## BaHgAsF (P4/nmm)
MS0 results
heat of formation: -1.8 eV atom⁻¹

## MoRu₃Si₂ (P4/mmm)
r2SCAN-L results
heat of formation: -0.4 eV atom⁻¹

## SrScNi₂Ga₂ (P3̄m1)
HSE06 results
heat of formation: -0.5 eV atom⁻¹

## Ru₂Ge (P6̄2m)
HSE06 results
heat of formation: -0.1 eV atom⁻¹

## PdNi2CoIn2 (Cmmm)
r2SCAN results
heat of formation: 0.0 eV atom⁻¹

## ScZr4TiGe4 (P4/m)
SevenNet-l3i5 (machine-learned potential) results
heat of formation: -0.8 eV atom⁻¹

## Hf4SnC3 (P63/mmc)
HSE06 results
remark: doubtful: it includes the strain energy of another functional's geometry
heat of formation: -1.0 eV atom⁻¹

## TiCuGa₂ (Cmcm)
HSE06 results
heat of formation: -0.3 eV atom⁻¹

## KCd₄Bi₃ (P4/mmm)
MACE-MPA-0 (machine-learned potential) results
heat of formation: -0.1 eV atom⁻¹

## Sn₂CuIn₂ (C2/m)
PBEsol results
heat of formation: 0.0 eV atom⁻¹

## Mg₄MnSTe₄ (I4̄)
PET-OMat-S (machine-learned potential) results
heat of formation: -0.8 eV atom⁻¹

## Cs₂Ge₂Se₅ (P2₁/c)
r2SCAN+rVV10 results
heat of formation: -0.8 eV atom⁻¹

## ZnGa₅ (Cmmm)
vdW-DF3-opt1 results
remark: doubtful: it includes the strain energy of another functional's geometry
heat of formation: 0.0 eV atom⁻¹

## Cu₄InAl (C2/m)
PBEsol+D3(BJ) results
remark: doubtful: it includes the strain energy of another functional's geometry
heat of formation: -0.1 eV atom⁻¹

## SrSnOSe2 (P212121)
PBEsol results
heat of formation: -1.4 eV atom⁻¹

## Rb₂NaP (P6₃/mmc)
HSE06 results
heat of formation: -0.2 eV atom⁻¹